Simulation summary

HISS predicts that the Vac(W) defect in 2H-tungsten disulphide in P63/mmc (M_tot = 2 μ_B at q = -2, M_tot = 1 μ_B at q = -3) (remark: the spin is unsure; an unsure charge correction; such values missed their lab check) has a Franck–Condon shift dFC in charge state -2, from the geometry of charge state -3 of 0.04 eV, a SHR in charge state -2, from the geometry of charge state -3 of 2.4, an effective phonon energy ħΩ in charge state -2, along the -2/-3 configuration coordinate of 18 meV, a Franck–Condon shift dFC in charge state -3, from the geometry of charge state -2 of 0.04 eV, a SHR in charge state -3, from the geometry of charge state -2 of 2.4 and an effective phonon energy ħΩ in charge state -3, along the -2/-3 configuration coordinate of 17 meV.
hybrid DFT (HSE06) gives Zr(Hf)–La(Hf) in m-hafnia (M_tot = 1 μ_B at q = 0, M_tot = 0 μ_B at q = -1) (remark: from an extrapolated curve; such values missed their lab check) a Franck–Condon shift dFC in charge state 0, from the geometry of charge state -1 of 1.08 eV and a SHR in charge state 0, from the geometry of charge state -1 of 34.
HISS gives O(i)–F(i) in diamond cubic silicon (total magnetic moment 1 μB for q = 0 and 0 μB for q = -1, metastable configuration at q = -1) (remark: one charge is never the lowest (negative U); one charge would lose its carrier to a band; such values missed their lab check) a Franck–Condon shift dFC in charge state 0, from the geometry of charge state -1 of 0.19 eV, a SHR in charge state 0, from the geometry of charge state -1 of 7.8, an effective phonon energy ħΩ in charge state 0, along the 0/-1 configuration coordinate of 25 meV, a Franck–Condon shift dFC in charge state -1, from the geometry of charge state 0 of 0.14 eV, a SHR in charge state -1, from the geometry of charge state 0 of 5.6 and an effective phonon energy ħΩ in charge state -1, along the 0/-1 configuration coordinate of 25 meV.
DD-r²SCAN predicts that the Fe(Si) defect in 3C-silicon carbide (M_tot = 3 μ_B at q = +1, M_tot = 4 μ_B at q = 0) (remark: such values missed their lab check) has a Franck–Condon shift dFC in charge state +1, from the geometry of charge state 0 of 0.27 eV, a SHR in charge state +1, from the geometry of charge state 0 of 4.1, an effective phonon energy ħΩ in charge state +1, along the +1/0 configuration coordinate of 56 meV, a Franck–Condon shift dFC in charge state 0, from the geometry of charge state +1 of 0.31 eV, a SHR in charge state 0, from the geometry of charge state +1 of 4.3 and an effective phonon energy ħΩ in charge state 0, along the +1/0 configuration coordinate of 62 meV.
r²SCAN with HSE06 band edges gives the Ni(Al) defect in Ga7AlAs8 in F-43m (atomically ordered alloy) (remark: unreliable, as a larger cell changes the relaxation energy greatly; this method missed its lab check on levels) a structural relaxation energy after a defect of charge 0 captures an electron of 0.14 eV and a mean phonon energy Eph for capture of an electron by the 0 charge state of 21 meV.
HISS predicts that O(N)–Al(Si) in beta-silicon nitride in P63/m (N site in a shell of 3 Si, mean radius 1.73 Å, charge states 0 and -1 with net moments of 0 μB and 1 μB respectively) (remark: one charge is never the lowest (negative U); from an extrapolated curve; such values missed their lab check) has a Franck–Condon shift dFC in charge state -1, from the geometry of charge state 0 of 2.41 eV.
DD-r²SCAN gives Vac(Ga)–Ca(Ga) in beta-gallium(III) oxide (Ga sites: CN = 4 to O, d_avg = 1.84 Å, and CN = 6 to O, d_avg = 2.00 Å, M = 1 μB (q = -1), 0 μB (q = -2)) (remark: one charge is never the lowest (negative U); such values missed their lab check) a Franck–Condon shift dFC in charge state -1, from the geometry of charge state -2 of 1.80 eV, a SHR in charge state -1, from the geometry of charge state -2 of 51, an effective phonon energy ħΩ in charge state -1, along the -1/-2 configuration coordinate of 32 meV, a Franck–Condon shift dFC in charge state -2, from the geometry of charge state -1 of 1.77 eV, a SHR in charge state -2, from the geometry of charge state -1 of 52 and an effective phonon energy ħΩ in charge state -2, along the -1/-2 configuration coordinate of 30 meV.
HISS gives the Ag(Ga) defect in zinc-blende gallium(III) phosphide in F-43m (M_tot = 2 μ_B at q = 0, M_tot = 1 μ_B at q = -1) (remark: the spin is unsure; such values missed their lab check) a Franck–Condon shift dFC in charge state 0, from the geometry of charge state -1 of 0.15 eV, a SHR in charge state 0, from the geometry of charge state -1 of 8.0, an effective phonon energy ħΩ in charge state 0, along the 0/-1 configuration coordinate of 17 meV, a Franck–Condon shift dFC in charge state -1, from the geometry of charge state 0 of 0.16 eV, a SHR in charge state -1, from the geometry of charge state 0 of 8.2 and an effective phonon energy ħΩ in charge state -1, along the 0/-1 configuration coordinate of 18 meV.
hybrid DFT (HSE06) gives Hf(Si)–F(O) in low quartz (silicon dioxide) (total magnetic moment 1 μB for q = 0 and 0 μB for q = -1, metastable configuration at q = -1) (remark: it has rearranged away from the named sites; one charge is never the lowest (negative U); such values missed their lab check) a Franck–Condon shift dFC in charge state 0, from the geometry of charge state -1 of 1.82 eV and a Franck–Condon shift dFC in charge state -1, from the geometry of charge state 0 of 2.06 eV.
hybrid DFT (HSE06) gives the Sb(Hf) defect in HZO (HfZrO4) in Pc (total magnetic moment 0 μB for q = -3 and 1 μB for q = -4, metastable configuration at q = -4) (remark: one charge is never the lowest (negative U); the same atoms are lower as another defect; such values missed their lab check) a Franck–Condon shift dFC in charge state -3, from the geometry of charge state -4 of 1.52 eV, a SHR in charge state -3, from the geometry of charge state -4 of 50, an effective phonon energy ħΩ in charge state -3, along the -3/-4 configuration coordinate of 26 meV and an effective phonon energy ħΩ in charge state -4, along the -3/-4 configuration coordinate of 25 meV.
DD-r²SCAN gives Mg on Al's site in θ-Al2O3 in C2/m (on the Al site with 6 O neighbours at a mean 1.93 Å, net spin 1 μB at charge 0 and 0 μB at charge -1) (remark: from an extrapolated curve; such values missed their lab check) a Franck–Condon shift dFC in charge state 0, from the geometry of charge state -1 of 1.46 eV and a SHR in charge state 0, from the geometry of charge state -1 of 23.
hybrid DFT (HSE06) predicts that the O(i) defect in periclase (magnesia) (M_tot = 0 μ_B at q = 0, M_tot = 1 μ_B at q = -1) (remark: one charge is never the lowest (negative U); such values missed their lab check) has a Franck–Condon shift dFC in charge state 0, from the geometry of charge state -1 of 3.13 eV, a SHR in charge state 0, from the geometry of charge state -1 of 29, an effective phonon energy ħΩ in charge state 0, along the 0/-1 configuration coordinate of 112 meV, an effective phonon energy ħΩ in charge state -1, along the 0/-1 configuration coordinate of 75 meV and a PL FWHM (0 K, hole capture, initial charge -1) of 0.90 eV.
HISS predicts that the Vac(Zn) defect in zinc telluride (ZnTe) in F-43m (M_tot = 0 μ_B at q = 0, M_tot = 1 μ_B at q = -1) (remark: the spin is unsure; such values missed their lab check) has a Franck–Condon shift dFC in charge state -1, from the geometry of charge state 0 of 1.61 eV.
DFT (r2SCAN) gives Sb on Y's site in cubic Y2O3 in Ia-3 (on the Y site with 6 O neighbours at a mean 2.28 Å, net spin 0 μB at charge -2 and 1 μB at charge -3) (remark: it has rearranged away from the named sites; one charge is never the lowest (negative U); one charge would lose its carrier to a band; such values missed their lab check) a Franck–Condon shift dFC in charge state -2, from the geometry of charge state -3 of 1.90 eV.
HISS predicts that Li on Ga's site next to interstitial F in wurtzite GaN in P63mc (net spin 1 μB at charge -2 and 0 μB at charge -3) (remark: the pair isn't bound at some charges; such values missed their lab check) has a Franck–Condon shift dFC in charge state -2, from the geometry of charge state -3 of 1.08 eV, a SHR in charge state -2, from the geometry of charge state -3 of 29, an effective phonon energy ħΩ in charge state -2, along the -2/-3 configuration coordinate of 35 meV, a Franck–Condon shift dFC in charge state -3, from the geometry of charge state -2 of 1.10 eV, a SHR in charge state -3, from the geometry of charge state -2 of 27 and an effective phonon energy ħΩ in charge state -3, along the -2/-3 configuration coordinate of 38 meV.
hybrid DFT (HSE06) predicts that the Rh(Sn) defect in cassiterite (stannic oxide) (M_tot = 2 μ_B at q = +1, M_tot = 1 μ_B at q = 0) (remark: such values missed their lab check) has a Franck–Condon shift dFC in charge state +1, from the geometry of charge state 0 of 0.63 eV, a SHR in charge state +1, from the geometry of charge state 0 of 11, an effective phonon energy ħΩ in charge state +1, along the +1/0 configuration coordinate of 44 meV, a Franck–Condon shift dFC in charge state 0, from the geometry of charge state +1 of 0.65 eV, a SHR in charge state 0, from the geometry of charge state +1 of 12 and an effective phonon energy ħΩ in charge state 0, along the +1/0 configuration coordinate of 46 meV.
hybrid DFT (HSE06) predicts that a vacancy of O in α-SnO in P4/nmm (net spin 1 μB at charge +1 and 0 μB at charge 0) (remark: one charge is never the lowest (negative U); from an extrapolated curve; such values missed their lab check) has a Franck–Condon shift dFC in charge state +1, from the geometry of charge state 0 of 0.45 eV and a SHR in charge state +1, from the geometry of charge state 0 of 22.
DD-r²SCAN predicts that the Fe(Ga) defect in zinc-blende gallium(III) arsenide (M_tot = 5 μ_B at q = 0, M_tot = 4 μ_B at q = -1) (remark: such values missed their lab check) has a Franck–Condon shift dFC in charge state 0, from the geometry of charge state -1 of 0.07 eV, a SHR in charge state 0, from the geometry of charge state -1 of 3.3, an effective phonon energy ħΩ in charge state 0, along the 0/-1 configuration coordinate of 20 meV, a Franck–Condon shift dFC in charge state -1, from the geometry of charge state 0 of 0.08 eV, a SHR in charge state -1, from the geometry of charge state 0 of 3.3 and an effective phonon energy ħΩ in charge state -1, along the 0/-1 configuration coordinate of 21 meV.
DD-r²SCAN gives the Ti(Si) defect in sinoite (disilicon dinitride oxide) (total magnetic moment 2 μB for q = -2 and 1 μB for q = -3, metastable configuration at q = -2) (remark: one charge is never the lowest (negative U); such values missed their lab check) a Franck–Condon shift dFC in charge state -2, from the geometry of charge state -3 of 1.20 eV, a SHR in charge state -2, from the geometry of charge state -3 of 20, an effective phonon energy ħΩ in charge state -2, along the -2/-3 configuration coordinate of 52 meV, a Franck–Condon shift dFC in charge state -3, from the geometry of charge state -2 of 1.35 eV, a SHR in charge state -3, from the geometry of charge state -2 of 20 and an effective phonon energy ħΩ in charge state -3, along the -2/-3 configuration coordinate of 60 meV.
hybrid DFT (HSE06) gives the Sb(B) defect in cubic boron arsenide (M_tot = 1 μ_B at q = +1, M_tot = 0 μ_B at q = 0) (remark: such values missed their lab check) a Franck–Condon shift dFC in charge state +1, from the geometry of charge state 0 of 0.28 eV, a SHR in charge state +1, from the geometry of charge state 0 of 26, an effective phonon energy ħΩ in charge state +1, along the +1/0 configuration coordinate of 11 meV, a Franck–Condon shift dFC in charge state 0, from the geometry of charge state +1 of 0.13 eV, a SHR in charge state 0, from the geometry of charge state +1 of 11 and an effective phonon energy ħΩ in charge state 0, along the +1/0 configuration coordinate of 12 meV.
HISS gives Zn on In's site next to interstitial H in bixbyite In2O3 in Ia-3 (on the In site with 6 O neighbours at a mean 2.19 Å, net spin 1 μB at charge +1 and 0 μB at charge 0, in a metastable form at charge 0) (remark: such values missed their lab check) a Franck–Condon shift dFC in charge state +1, from the geometry of charge state 0 of 1.09 eV, a SHR in charge state +1, from the geometry of charge state 0 of 35, an effective phonon energy ħΩ in charge state +1, along the +1/0 configuration coordinate of 27 meV, a Franck–Condon shift dFC in charge state 0, from the geometry of charge state +1 of 1.36 eV, a SHR in charge state 0, from the geometry of charge state +1 of 41 and an effective phonon energy ħΩ in charge state 0, along the +1/0 configuration coordinate of 30 meV.
HISS predicts that the Tc(Ti) defect in rutile titania in P42/mnm (M_tot = 2 μ_B at q = -1, M_tot = 3 μ_B at q = -2) (remark: a lower electronic state was found; depends on the cell's size; from an extrapolated curve; such values missed their lab check) has a Franck–Condon shift dFC in charge state -2, from the geometry of charge state -1 of 1.05 eV and a SHR in charge state -2, from the geometry of charge state -1 of 16.
HISS predicts that Sn(Ga)–N(O) in IGZO (InGaZnO4) in P2/m (ordered cation arrangement, at the O site with 2 Ga and 2 Zn nearest neighbours, mean distance 2.03 Å, net magnetization 1 μB in charge state +1 and 0 μB in charge state 0, metastable structure in charge state 0) (remark: such values missed their lab check) has a Franck–Condon shift dFC in charge state +1, from the geometry of charge state 0 of 1.21 eV, a SHR in charge state +1, from the geometry of charge state 0 of 41, an effective phonon energy ħΩ in charge state +1, along the +1/0 configuration coordinate of 25 meV, a Franck–Condon shift dFC in charge state 0, from the geometry of charge state +1 of 1.30 eV, a SHR in charge state 0, from the geometry of charge state +1 of 40 and an effective phonon energy ħΩ in charge state 0, along the +1/0 configuration coordinate of 29 meV.
DD-r²SCAN predicts that the C(La) defect in hexagonal lanthana (total magnetic moment 1 μB for q = -2 and 2 μB for q = -3, metastable configuration at q = -2) (remark: one charge is never the lowest (negative U); the same atoms are lower as another defect; such values missed their lab check) has a Franck–Condon shift dFC in charge state -2, from the geometry of charge state -3 of 1.36 eV and a Franck–Condon shift dFC in charge state -3, from the geometry of charge state -2 of 1.25 eV.